According to PBE, O6Pb2TiZr in I4mm, #107 has a computed band gap of 2.22 eV.